First-principles data

1. Pt3Ni (Pmmm, #47), (110) slab, thickness t = 6.6 Å: HSE12 density of states within about 0.2 eV of the Fermi level 0.272 states/eV per atom, spin polarisation near the Fermi level -33.75 %, largest spin moment on one atom 1.645 μB
2. SrPt2ZnGe (I-4m2, #119): GGA-PBEsol density of states within about 0.2 eV of the Fermi level 0.532 states/eV per atom, shear modulus (Hill average) 17.93 GPa, Young's modulus (Hill average) 50.92 GPa, elastic constant C11 132.7 GPa, elastic constant C12 76.08 GPa, elastic constant C13 105.9 GPa
3. MgScGa (P63/mmc, #194), (10-10) slab, thickness t = 4.1 Å: SCAN+rVV10 density of states within about 0.2 eV of the Fermi level 1.143 states/eV per atom
4. VP4 (C2/m, #12), (001) slab, thickness t = 19.5 Å: LDA density of states within about 0.2 eV of the Fermi level 0.380 states/eV per atom
5. La3Rh2AgIn3 (P-62m, #189), (10-10) slab, thickness t = 19.6 Å: r²SCAN+rVV10 density of states within about 0.2 eV of the Fermi level 0.626 states/eV per atom
6. IrRhAl4, film with its surfaces parallel to the (010) planes, ≈7-Å-thick layer with the outermost Al substituted by Co, indices in the ordered crystal's lattice basis: r²SCAN density of states within about 0.2 eV of the Fermi level 0.542 states/eV per atom, largest spin moment on one atom 2.013 μB
7. Zr2Ir6B (Fm-3m, #225): r²SCAN density of states within about 0.2 eV of the Fermi level 0.372 states/eV per atom
8. HfNb2MoC4 (C2/m, #12), (010) slab, thickness t = 6.3 Å: r²SCAN density of states within about 0.2 eV of the Fermi level 0.397 states/eV per atom
9. AuBi (Fm-3m, #225), (110) slab, thickness t = 10.3 Å: GGA-PBEsol density of states within about 0.2 eV of the Fermi level 0.622 states/eV per atom
10. Ca2LaY (P4mm, #99): r²SCAN+SOC density of states within about 0.2 eV of the Fermi level 1.387 states/eV per atom, mean Fermi velocity 1.755 10⁵ m/s
11. Mo2Zn (P-3m1, #164), (10-10) slab, thickness t = 15.3 Å: r²SCAN+D3(BJ) density of states within about 0.2 eV of the Fermi level 0.675 states/eV per atom
12. Ca4Mg (I4/m, #87), (101) slab, thickness t = 11.1 Å: PBEsol+D3(BJ) density of states within about 0.2 eV of the Fermi level 1.244 states/eV per atom
13. Ta5W4Al (P4/mmm, #123), (110) slab, thickness t = 6.9 Å: r²SCAN+SOC (remark: doubtful) density of states within about 0.2 eV of the Fermi level 0.860 states/eV per atom
14. ZrAg4 (Immm): SCAN+rVV10 density of states within about 0.2 eV of the Fermi level 0.418 states/eV per atom
15. Hf2TaNi (P4/mmm, #123), (110) slab, thickness t = 6.6 Å: GGA-PBEsol density of states within about 0.2 eV of the Fermi level 0.945 states/eV per atom
16. Nb5Te4 (I4/m, #87): GGA-PBEsol density of states within about 0.2 eV of the Fermi level 0.594 states/eV per atom
17. Ta5Mo (P-3m1, #164), (10-10) slab, thickness t = 15.9 Å: HSE density of states within about 0.2 eV of the Fermi level 0.881 states/eV per atom
18. LaRuZn (P-62m, #189), (10-10) slab, thickness t = 12.0 Å: MS-B86bl density of states within about 0.2 eV of the Fermi level 0.535 states/eV per atom
19. SrRu2SiP (I4mm, #107): HSEsol density of states within about 0.2 eV of the Fermi level 0.358 states/eV per atom
20. L1₂-ordered Pt3Ag, (311) slab, thickness t = 3.6 Å: r²SCAN+SOC (remark: doubtful) density of states within about 0.2 eV of the Fermi level 1.055 states/eV per atom
21. YScAsTe (R3m, #160), (11-20) slab, thickness t = 6.0 Å: LDA density of states within about 0.2 eV of the Fermi level 0.682 states/eV per atom
22. YSc2Sb3, film with its surfaces parallel to the (100) planes, film thickness ~8 Å, {110}-oriented with respect to the parent cubic axes, Lu in place of the outermost Y: HISS density of states within about 0.2 eV of the Fermi level 0.084 states/eV per atom
23. LaAu2ZnGa (I-4m2, #119): OFR2 density of states within about 0.2 eV of the Fermi level 0.637 states/eV per atom
24. MgGa5 (C2/m, #12): GGA-PBEsol density of states within about 0.2 eV of the Fermi level 0.351 states/eV per atom